DFT results

- PtTe2 (platinum ditelluride), sheet: r2SCAN ionisation energy 4.9 eV
- NbSn3S8, sheet, -0.5% biaxial strain in its plane: PBE density of states within about 0.2 eV of the Fermi energy 0.362 states/eV per atom, strain energy 0.608 meV/atom, average in-plane stress (tensile positive) -0.429 N/m
- eta-Hf3N2 (space group No. 166): PBEsol density of states within about 0.2 eV of the Fermi energy 0.322 states/eV per atom
- Cd2STe (space group Cm): r2SCAN lattice constant a 28.81 Å, cell length b 4.400 Å, c 7.603 Å, ρ_calc 5.318 g/cm³, mean NN distance 2.621 Å, β (conventional cell) 94.76 °